Simulation summary

PET-OMAD-S (machine-learned potential) run on Mg4STe3 [R3m] finished: elastic stiffness constant C44 = 10.01 GPa, polycrystalline Poisson's ratio ν (Hill average) = 0.358, longitudinal sound velocity vl (polycrystalline) = 3.923 km s⁻¹, transverse wave speed cT in a polycrystalline solid = 1.847 km s⁻¹, Debye characteristic temperature from elastic data = 198.4 K
evGW0@PBEsol run on Si2AsN3 [P2_1, no. 4] finished: theoretical band-gap energy = 2.7 eV
SevenNet-0 (machine-learned potential) run on SrInGeH [P3m1, no. 156] finished: elastic stiffness constant C44 = 12.68 GPa, polycrystalline Poisson's ratio ν (Hill average) = 0.302, longitudinal sound velocity vl (polycrystalline) = 2.949 km s⁻¹, transverse wave speed cT in a polycrystalline solid = 1.571 km s⁻¹, Debye characteristic temperature from elastic data = 185.5 K
SevenNet-l3i5 (machine-learned potential) run on TiRuAl4 [Cmmm] finished: lowest q = 0 optical phonon frequency ν_opt (minus sign if imaginary) = 78.32 1/cm
PBEsol run on Pd3Cu2In [P-6m2, no. 187] finished: bulk modulus K = 147 GPa
r²SCAN0 run on SrGaAlS4 [P4/nbm, no. 125] finished: theoretical Eg^dir = 5.201 eV
OFR2 run on BeGa2SiN4 [I-42m, no. 121], at the lattice parameters of BeAl2SiN4 finished: theoretical band-gap energy = 3.5 eV
PBEsol run on YCo2Si2 [I4/mmm, no. 139] finished: DOS near EF (about ±0.2 eV) = 0.560 states/eV per atom, Drude plasma energy ħω_p averaged over directions = 3.974 eV, Drude ħω_p (ab-plane component) = 3.443 eV, ωp ∥ c = 4.866 eV, ρ0λ averaged over transport directions = 13.84 10⁻¹⁶ Ω m², resistivity–mean free path product in the basal plane = 16.33 10⁻¹⁶ Ω m²